a-SiO2 with an OH site density of 4.1 sites/nm², reaction [C4H12NSi]* + Mo(PhEt)2 → [C4H12NSi]Mo(PhEt)* + PhEt (Mo(PhEt)2 = bis(ethylbenzene)molybdenum) at a full inhibitor layer of bis(dimethylamino)dimethylsilane (bound by SiMe2(NMe2)2 + H* → SiC4H12N* + C2H7N; 2.1 per nm²), less one molecule per cell,, surface cell area 1.45 nm²; ωB97M-V//r2SCAN+rVV10 (remark: not checked against measurements; a lower path may exist; from a constrained structure, not a true saddle; one patch of a glass that a learned potential made; the reference layer relaxed to a lower form; the slab has a lower form); energy of the transition state with respect to the separated reactants 1.54 eV; activation barrier relative to the adsorbed state 2.60 eV
clean W(110), reaction Mo(NMe2)4 → C8H23MoN4* + H* (by C-H scission; Mo(NMe2)4 = tetrakis(dimethylamido)molybdenum) at a full inhibitor layer of acetic acid (bound by AcOH → C2H3O2* + ½ H2; 7.4 per nm²), less one molecule per cell,, surface cell area 1.48 nm²; r2SCAN+rVV10 (remark: not checked against measurements; an unconfirmed saddle; the inhibitors move aside, over an unknown barrier); energy of the transition state with respect to the separated reactants 1.74 eV; activation barrier relative to the adsorbed state 2.21 eV; change in transition-state energy due to the inhibitor (inhibited − uninhibited, most favorable site on each) 6.13 eV
clean Cu(111), reaction HfCp(NMe2)3 → Hf(C5H5)(NMe2)2* + NMe2* (HfCp(NMe2)3 = (cyclopentadienyl)tris(dimethylamido)hafnium) at a full inhibitor layer of 1-hexyne (bound by BuCCH → C6H9* + ½ H2; 6.1 per nm²), surface cell area 1.48 nm²; r2SCAN+rVV10 (remark: not checked against measurements; a surface atom is drawn up, over an unknown barrier; from a constrained structure, not a true saddle; its electronic state is in doubt); energy of the transition state with respect to the separated reactants 4.02 eV; activation barrier relative to the adsorbed state 4.51 eV; change in transition-state energy due to the inhibitor (inhibited − uninhibited, most favorable site on each) 4.79 eV
a-HfO2 with an OH site density of 6.7 sites/nm², reaction O-H* + Hf(NMe2)4 → O-Hf(NMe2)3* + HNMe2 (Hf(NMe2)4 = tetrakis(dimethylamido)hafnium) at a full inhibitor layer of trimethoxy(phenyl)silane (bound by SiPh(OMe)3 + H* → SiC8H11O2* + CH4O; 2.5 per nm²), less one molecule per cell,, surface cell area 1.19 nm²; optB88-vdW//r2SCAN+rVV10 (remark: not checked against measurements; a higher saddle may lie on the way; a surface atom is drawn up, over an unknown barrier; an unconfirmed saddle; one patch of a glass that a learned potential made; the reference layer relaxed to a lower form); energy of the transition state with respect to the separated reactants -0.37 eV; activation barrier relative to the adsorbed state 0.88 eV; change in transition-state energy due to the inhibitor (inhibited − uninhibited, most favorable site on each) 1.65 eV
hydrogenated amorphous silicon carbonitride (a-SiCN:H, 39 at.% H, Si36N22C28H54 cell), reaction Si-H + NH3 → Si-NH2 + H2 of one molecule with one Si-H bond, average of 3 typical bonds; r2SCAN+rVV10 (remark: barely checked against measurements; the glass is a bond-switching model; probably about 0.2 eV too low, to judge by coupled cluster on molecules; at some sites it includes a lasting rearrangement of the glass); transition state energy ETS (referenced to the free gas and pristine glass) 1.71 eV
a-Al2O3 with an OH site density of 7.2 sites/nm², reaction O-[C4H12NSi]* + AlMe3 → O-AlMe2* + [C4H12NSi]Me (AlMe3 = trimethylaluminium) at a full inhibitor layer of bis(dimethylamino)dimethylsilane (bound by SiMe2(NMe2)2 + H* → SiC4H12N* + C2H7N; 1.8 per nm²), surface cell area 1.11 nm²; optB88-vdW//r2SCAN+rVV10 (remark: not checked against measurements; from a constrained structure, not a true saddle; one patch of a glass that a learned potential made; the slab has a lower form); energy of the transition state with respect to the separated reactants 0.30 eV; activation barrier relative to the adsorbed state 2.00 eV
a-Si3N4 surface bearing 4.3 NH2 groups and 4.3 NH groups per nm², reaction N-H* + IMe → N* and (IMe·H)* (IMe = 1,3-dimethylimidazol-2-ylidene), surface cell area 1.16 nm²; ωB97M-V//r2SCAN+rVV10 with a CCSD(T) cluster correction (remark: r2SCAN+rVV10 missed its lab check on barriers; its edge-sharing tetrahedra may be unusually reactive; one patch of a glass that a learned potential made; the slab has a lower form); energy of the transition state with respect to the separated reactants -0.41 eV
clean Mo(110), reaction Ru(tmm)(CO)3 → C7H5O3Ru* + H* (by C-H scission; Ru(tmm)(CO)3 = tricarbonyl(trimethylenemethane)ruthenium) at a full inhibitor layer of ethanol (bound by EtOH → C2H5O* + ½ H2; 5.9 per nm²), surface cell area 1.54 nm²; optB88-vdW//r2SCAN+rVV10 (remark: not checked against measurements; an unconfirmed saddle; the inhibitors move aside, over an unknown barrier); energy of the transition state with respect to the separated reactants 0.49 eV; activation barrier relative to the adsorbed state 1.03 eV; change in transition-state energy due to the inhibitor (inhibited − uninhibited, most favorable site on each) 4.78 eV
clean Ru(0001), reaction Ru(EtCp)(dmpd) → C14H19Ru* + H* (by C-H scission; Ru(EtCp)(dmpd) = (2,4-dimethylpentadienyl)(ethylcyclopentadienyl)ruthenium) at a full inhibitor layer of butanal (bound by butanal → C4H7O* + ½ H2; 3.8 per nm²), surface cell area 1.57 nm²; r2SCAN+rVV10 (remark: not checked against measurements); energy of the transition state with respect to the separated reactants 0.65 eV; activation barrier relative to the adsorbed state 1.38 eV; change in transition-state energy due to the inhibitor (inhibited − uninhibited, most favorable site on each) 2.30 eV; ΔE, separated reactants → adsorbed products 0.35 eV
bare TiN(100) slab, reaction Ru(chd)(CO)3 → Ru(chd)(CO)2* + CO* (Ru(chd)(CO)3 = tricarbonyl(1,3-cyclohexadiene)ruthenium) at a full inhibitor layer of butanal (bound by butanal → C4H7O* + ½ H2; 5.6 per nm²), less one molecule per cell,, surface cell area 1.78 nm²; r2SCAN+rVV10 (remark: not checked against measurements); energy of the transition state with respect to the separated reactants 1.15 eV; change in transition-state energy due to the inhibitor (inhibited − uninhibited, most favorable site on each) 2.08 eV; ΔE, separated reactants → adsorbed products 0.67 eV
a-Ta2O5 with an OH site density of 4.7 sites/nm², reaction Ru(tmm)(CO)3 → Ru(tmm)(CO)2* + CO (Ru(tmm)(CO)3 = tricarbonyl(trimethylenemethane)ruthenium) at a full inhibitor layer of trimethoxy(propyl)silane (bound by Si(nPr)(OMe)3 + H* → SiC5H13O2* + CH4O; 1.6 per nm²), less one molecule per cell,, surface cell area 1.27 nm²; ωB97M-V//r2SCAN+rVV10 (remark: not checked against measurements; an unconfirmed saddle; one patch of a glass that a learned potential made; the slab has a lower form); energy of the transition state with respect to the separated reactants 0.77 eV; activation barrier relative to the adsorbed state 1.53 eV; change in transition-state energy due to the inhibitor (inhibited − uninhibited, most favorable site on each) 0.13 eV
bare Pt(111), reaction HfCl4 → HfCl3* + Cl* at a full inhibitor layer of aniline (bound by aniline → aniline*; 1.8 per nm²), 1.67 nm² cell; rev-vdW-DF2//r2SCAN+rVV10 (remark: not checked against measurements; the top may be a constrained point on the way into the layer); energy of the transition state with respect to the separated reactants -0.73 eV; change in transition-state energy due to the inhibitor (inhibited − uninhibited, most favorable site on each) 0.47 eV